Task: estimate the PBEsol result for SnRh$_2$Y (space group No. 139).
Answer: V/N 17.6 Å^3/atom

Task: estimate the r²SCAN result for infinite-layer CuCaO$_2$.
Answer: V/N 11.6 Å^3/atom

Task: estimate the B1WC result for Cu$_2$SrO$_2$ (space group No. 141) (uniaxial [001] strain of +1%).
Answer: computed band gap E$_g$ 3.07 eV
Experimentally, Cu2SrO2 (I41/amd) has a band gap of 3.2 eV (p-type).

Q: What does r²SCAN give for In$_3$CuAs$_2$S$_2$ (space group No. 115) (lattice fixed to that of CuIn$_3$P$_2$S$_2$)?
A: The wavenumber of the lowest-lying optical phonon at the Brillouin zone centre (negative if imaginary) is 38.11 1/cm.